Simulation summary

With r2SCAN, we obtain for B$_3$Ni$_4$ (#15) a net magnetic moment of 0.00 μB/atom.
Calculations on BaCd$_2$Pd$_2$ (#123) with r2SCAN yield a net magnetic moment of 0.00 μB/atom.
With r2SCAN, we obtain for aluminum oxybromide (#59) a net magnetic moment of 0.00 μB/atom.
With r2SCAN, we obtain for FeSb$_2$Zr$_6$ (#189) a net magnetic moment of 0.00 μB/atom.
With r²SCAN+rVV10, we obtain for AgITe$_3$ (#53) a net magnetic moment of 0.00 μB/atom.
With r2SCAN, we obtain for scheelite strontium tungstate a net magnetic moment of 0.00 μB/atom.
Calculations on Ga2O3 (Cmc21) with r2SCAN yield a net magnetic moment of 0.00 μB/atom.
With r2SCAN, we obtain for AgPo$_2$Tb (#19) (remark: 4f moments left out) a net magnetic moment of 0.00 μB/atom.
With r²SCAN+rVV10, we obtain for NH3OF4 (P1) a net magnetic moment of 0.00 μB/atom.
Calculations on calcium hydride iodide (#129) with HSE06+D3 yield a net magnetic moment of 0.00 μB/atom.
With r²SCAN+rVV10, we obtain for GeNi$_2$Sr (#194) a net magnetic moment of 0.00 μB/atom.
With HSE06, we obtain for As$_3$RbZn$_4$ (#123) a net magnetic moment of 0.00 μB/atom.